{"compound": "perovskite CaTiO3 supercell of 8 formula units with 1 Ti replaced by In and another 1 by Ta", "system": "lowest arrangement found, stress-free, space group P1, pseudocubic axes a ≤ b ≤ c", "method": "LDA", "remark": "not checked against measurements; includes local shifts around the defects", "mean polar displacement of Ti along a [Å]": 0.010, "mean polar displacement of Ti along b [Å]": 0.019, "mean polar displacement of Ti along c [Å]": 0.051}
{"compound": "BaTiO3/BaSnO3 superlattice (perovskite structure, (110) orientation)", "system": "1 and 1 cation planes in turn, stress-free, space group P4mm, pseudocubic axes a ≤ b", "method": "LDA", "remark": "not checked against measurements", "mean polar displacement of Ti along a [Å]": 0.000, "mean polar displacement of Ti along b [Å]": 0.000, "mean polar displacement of Ti along c [Å]": 0.162, "ionic polarization from formal charges [μC/cm²]": 12.2}
{"compound": "indium- and vanadium-doped TiO2 anatase (1 In and 1 V in place of titanium in 16 formula units)", "system": "lowest arrangement found, stress-free, space group P1, the ideal anatase cell's axes a ≤ b", "method": "r²SCAN+rVV10", "remark": "not checked against measurements; includes local shifts around the defects", "mean polar displacement of Ti along a [Å]": 0.006, "mean polar displacement of Ti along b [Å]": 0.005, "mean polar displacement of Ti along c [Å]": 0.020}